Simulation summary

Compound & Space group & System & Theory & Remark & Result \\
\hline
palladium boride (Pd₁₆B₃) & C2/c, No. 15 & (001) surface plane & r²SCAN & on the Pd4B side of (001), C next to Pd, O to B & barrier to splitting gaseous CO2 in r2SCAN 0.62 eV \\
LiCu3 & P63/mmc & (0001) surface & r²SCAN & on the second side of (0001), C next to Cu, O to Cu and Li & barrier to splitting gaseous CO2 in r2SCAN 0.28 eV; transition-state energy for splitting CO2 in r2SCAN 0.28 eV; energy of CO2's fragments side by side in r2SCAN 0.19 eV \\
magnesium platinum indium telluride (MgPt₃In₅Te) & Fmm2, No. 42 & (111) surface plane & r²SCAN & on the MgIn side of (111), C next to Pt, O to In and Mg & barrier to splitting gaseous CO2 in r2SCAN 0.19 eV; barrier to splitting adsorbed CO2 in r2SCAN 0.95 eV; transition-state energy for splitting CO2 in r2SCAN 0.19 eV; energy of CO2's fragments side by side in r2SCAN -1.12 eV \\
NaNi17CuIn36Sn5 & P1 & (010) surface & r²SCAN & on the NaIn2Sn side of (010), C next to Ni, O to In, Na and Sn & barrier to splitting gaseous CO2 in r2SCAN 0.43 eV \\
Li₆Rh₄Pt₈Ge₃Si₃(100) & C2/m, No. 12 & - & r²SCAN & on (100), nearest to Pt & barrier to splitting gaseous CO2 in r2SCAN 0.16 eV \\
rhodium indium gallium telluride (Rh₃In₅GaTe) & Fmm2, No. 42 & (101) surface plane & r²SCAN & on the In2Ga side of (101), C next to Rh, O to Ga and In & barrier to splitting gaseous CO2 in r2SCAN 0.43 eV; barrier to splitting adsorbed CO2 in r2SCAN 0.66 eV; transition-state energy for splitting CO2 in r2SCAN 0.43 eV \\
Li₂Ni₄GeSi(001) & Pmmn, No. 59 & - & r²SCAN & on (001), C next to Ni, O to Li and Ni & barrier to splitting gaseous CO2 in r2SCAN 0.35 eV; barrier to splitting adsorbed CO2 in r2SCAN 0.97 eV; transition-state energy for splitting CO2 in r2SCAN 0.35 eV; energy of CO2's fragments side by side in r2SCAN -1.12 eV \\
Na-Pd-Sn compound NaPdSn & Pnma, No. 62 & (101) surface plane & r²SCAN & on (101), C next to Na and Pd, O to Na and Sn & barrier to splitting gaseous CO2 in r2SCAN 0.72 eV; barrier to splitting adsorbed CO2 in r2SCAN 1.73 eV; transition-state energy for splitting CO2 in r2SCAN 0.72 eV \\
palladium boride (Pd₄B) & Pm, No. 6 & (001) surface plane & r²SCAN & on the B side of (001), C next to Pd, O to B & barrier to splitting gaseous CO2 in r2SCAN 0.39 eV; energy of CO2's fragments side by side in r2SCAN -0.90 eV \\